Calculated properties

Task: estimate the transition-state theory on optB88-vdW//r2SCAN+rVV10 (no better than guessing on published processes) result for the initial uptake of (1,3-cyclohexadiene)(p-cymene)ruthenium after the inhibitor (dimethylamino)trimethylsilane (100 Pa; a layer with a one-molecule gap in each cell wherever it stays, which leaves SiOCH with none) on bare Ru(0001) versus methylated amorphous SiO2 (a model of SiOCH), with 2.8 Si-CH3 and 1.4 OH per nm² (under 10 Pa of precursor) (remark: r2SCAN+rVV10 missed its lab check on sticking probabilities; first steps on ideal surfaces, not a film's selectivity; one patch of a glass that a learned potential made; the limits are for a further step that takes 1 s or no time; the slab may have a lower form; this approach missed its lab check on selectivity; uptake on Ru(0001) may be too high; uptake on SiOCH may be too low).
Answer: lower limit of log10 of the uptake rate on Ru(0001) over that on SiOCH (150 °C) 5.0, lower limit of log10 of the uptake rate on Ru(0001) over that on SiOCH (250 °C) 2.1, lower limit of log10 of the uptake rate on Ru(0001) over that on SiOCH (350 °C) -0.2, upper limit of log10 of the uptake rate on Ru(0001) over that on SiOCH (150 °C) 10.7, upper limit of log10 of the uptake rate on Ru(0001) over that on SiOCH (250 °C) 12.5 and upper limit of log10 of the uptake rate on Ru(0001) over that on SiOCH (350 °C) 13.7